Compound; Symmetry; Theory; Result
Co10AlB3; Fm-3m, cubic; r²SCAN + spin-orbit coupling; spin part of the magnetisation 1.05 T
VCoRh2; P4/mmm, tetragonal; DFT-r2SCAN; "Co quadrupolar coupling magnitude 4.97 MHz; maximum cobalt nuclear quadrupole resonance (NQR) frequency 1.07 MHz; electric field gradient Vzz at Rh -5.16 ×10²¹ V/m²; asymmetry parameter of the electric field gradient at Rh 0.78"
SnV3S6; P6322; DFT-r2SCAN; "nearest-neighbour V–S distance 2.36 Å; nearest-neighbour Sn–S distance 2.83 Å"
MgPd5P; P4/mmm, tetragonal; DFT-r2SCAN; ρλ product along the least favorable axis 22.3 ×10⁻¹⁶ Ω m²
MnBO3; R-3, rhombohedral; r²SCAN+U; magnetization M 0.8 Bohr magnetons per atom
CsRb2As; P63/mmc; r²SCAN + spin-orbit coupling; "valence-band spin splitting 0.00 meV; valence-band linear Rashba/Dresselhaus spin-splitting coefficient 0.00 eV Å; conduction-band spin splitting 0.00 meV; coefficient α of the linear-in-k spin splitting in the conduction band 0.00 eV Å"
BaLaRh4; F-43m, cubic; DFT-r2SCAN; "interband ε2 at 3 eV 17; interband ε2 at 5 eV 8.7"
ScNbGa; P4/nmm, tetragonal; DFT-r2SCAN; "orbital-resolved DOS at EF for Sc 3d (eV⁻¹ per Sc atom) 0.35; orbital-resolved DOS at EF for Nb 4d (eV⁻¹ per Nb atom) 0.44; orbital-resolved DOS at EF for Ga 4s (eV⁻¹ per Ga atom) 0.006; orbital-resolved DOS at EF for Ga 4p (eV⁻¹ per Ga atom) 0.19"
LaNiCu2Zn; Imm2; DFT-r2SCAN; "interband ε2 at 3 eV 11; interband ε2 at 5 eV 4.5"
Gd2(C2O4)(HPO3)2·4H2O; P-1; DFT-r2SCAN; "elastic constant C24 7.9 GPa; elastic constant C25 3.2 GPa; elastic constant C26 -13.9 GPa; elastic constant C34 6.7 GPa; elastic constant C35 12.9 GPa; elastic constant C36 -3.3 GPa"
Ti2CTe2; P-3m1, trigonal; r²SCAN+rVV10; asymmetry parameter of the electric field gradient at Te 0.00
ordered CdTe0.5S0.5; I-42d, tetragonal; r²SCAN+rVV10; "m* of holes parallel to the (001) plane 0.94 m₀; hole eff. mass (c direction) 0.46 m₀"
EuTiV2O8; C2, monoclinic; DFT-r2SCAN; "orbital-resolved DOS at EF for Eu 5d (eV⁻¹ per Eu atom) 0.018; orbital-resolved DOS at EF for Eu 4f (eV⁻¹ per Eu atom) 4.43; orbital-resolved DOS at EF for Ti 3d (eV⁻¹ per Ti atom) 0.72; orbital-resolved DOS at EF for V 3d (eV⁻¹ per V atom) 0.35; orbital-resolved DOS at EF for O 2p (eV⁻¹ per O atom) 0.033"
Ba3Ce2O5F2; I4/mmm, tetragonal; DFT-HSE06; size of the largest magnetic moment inside any cerium atomic sphere 0.91 μB
In2SnTe4; P-42m, tetragonal; r²SCAN+rVV10; "electric field gradient Vzz at In 3.46 ×10²¹ V/m²; asymmetry parameter of the electric field gradient at In 0.72; In quadrupolar coupling magnitude 64.7 MHz; maximum indium nuclear quadrupole resonance (NQR) frequency 10.3 MHz; electric field gradient Vzz at Sn -2.67 ×10²¹ V/m²; asymmetry parameter of the electric field gradient at Sn 0.00"
NaPdIO6; P312, trigonal; DFT-r2SCAN; enthalpy of formation -0.7 eV atom⁻¹